Formula  Space group  System  Functional  Remark  Result
Zr3VMo2Ge4  Amm2  -  PBEsol  -  volume 16.7 Å³ per atom
Sc6Si2C  Fm-3m  (111) face, 5.0 Å thick film  r2SCAN  -  mean distance to the nearest neighbour 2.372 Å; distance between the film's outermost nuclei 2.649 Å; shortest distance between two atoms 2.207 Å
Co4Pt3Pd  P4/mmm  -  TM  -  density of states within about 0.4 eV of the Fermi level 0.979 states/eV per atom; spin polarisation near the Fermi level -59.97 %; largest spin moment on one atom 1.937 μB
Ti3Ni3GeSi2  P-62m  (10-10) face, 5.3 Å thick film  LDA  doubtful: it includes the strain energy of another functional's geometry  surface energy 3.11 J/m²
TlBr2I  P6_3/mmc  Te substitutional on I (Te_I), on 1 of 8 sublattice sites  PBEsol  -  net spin moment of the cell 1.001 μB; largest spin moment on one atom 0.426 μB
NbRh2Pd  P4/mmm  Zn substitutional on Pd (Zn_Pd), on 1 of 8 sublattice sites  WC  -  density of states within about 0.4 eV of the Fermi level 0.606 states/eV per atom
TaFeB  P-62m  (10-10) face, 15.3 Å thick film  r2SCAN  doubtful  work function 3.75 eV
CdHgZn2Te4  Pmm2  Mg substitutional on Zn (Mg_Zn), on 1 of 8 sublattice sites  HSE06  doubtful: it includes the strain energy of another functional's geometry  substitution energy -0.85 eV